Simulation summary

orthorhombic HfO4Sn (space group Pnc2) by GGA-PBEsol -> theoretical density 8.332 g/cm³, mean distance to the closest neighbouring atom 2.030 Å, unit-cell parameter a 5.208 Å, lattice constant b 4.860 Å, unit cell dimension c 5.689 Å, average of the 7 shortest interatomic distances from the Sn site 2.253 Å
tetragonal SSn2Te (space group P4/mmm) by GGA-PBE -> theoretical density 5.620 g/cm³, mean distance to the closest neighbouring atom 3.084 Å, unit-cell parameter a 4.361 Å, unit cell dimension c 6.170 Å, average of the 6 shortest interatomic distances from the Sn site 3.084 Å